Simulation summary

Task: estimate the DFT-r2SCAN result for the (110) surface of potassium sodium selenide KNaSe (F-43m, No. 216) (5.2 Å film).
Answer: E_surf 0.2 J m⁻²

Q: What does DFT-PBEsol give for the (10-10) surface of 211 MAX phase Nb2AlC (13.5 Å film) (remark: doubtful: it includes the strain energy of another functional's geometry)?
A: The E_surf is 3.1 J m⁻².

Task: estimate the DFT-PBEsol result for the (110) surface of inverse Heusler Mn2CoAl (6.0 Å film) (remark: doubtful).
Answer: E_surf 2.9 J m⁻²

Task: estimate the DFT-PBEsol result for the (110) surface of intermetallic RuNiAl2 (P4/mmm, No. 123) (8.4 Å film).
Answer: E_surf 2.2 J m⁻²

Task: estimate the WC result for the (10-10) surface of zirconium nitride (P63/mmc, No. 194) (8.2 Å film).
Answer: E_surf 2.5 J m⁻²

Task: estimate the DFT-PBEsol result for the (11-20) surface of intermetallic RuIr (P-6m2, No. 187) (6.8 Å film) (remark: doubtful: it includes the strain energy of another functional's geometry).
Answer: E_surf 3.7 J m⁻²

Q: What does DFT-PBEsol give for the (010) surface of ordered GaAs0.8Sb0.2 (Imm2, No. 44) (10.2 Å film)?
A: The E_surf is 0.7 J m⁻².

Task: estimate the DFT-PBE result for the (110) surface of C11b Hf2Cu (8.8 Å film) (remark: doubtful: it includes the strain energy of another functional's geometry).
Answer: E_surf 2.0 J m⁻²

Q: What does MACE-MPA-0 (machine-learned potential) give for the (11-20) surface of WC-type NbN (P-6m2) (11.8 Å film)?
A: The E_surf is 2.4 J m⁻².

Q: What does DFT-PBEsol give for the (11-20) surface of Y2ClF (R3m, No. 160) (7.4 Å film) (remark: doubtful: it includes the strain energy of another functional's geometry)?
A: The E_surf is 0.6 J m⁻².

Task: estimate the DFT-PBE result for the (010) surface of disilicon dinitride oxide (Cmc21, No. 36) (5.5 Å film).
Answer: E_surf 2.0 J m⁻²

Experimentally, MgO (Fm-3m) has a mean surface energy of 1 J/m² (298 K).
Task: estimate the DFT (LDA) result for the (110) surface of rock-salt magnesium oxide (13.4 Å film).
Answer: E_surf 2.7 J m⁻²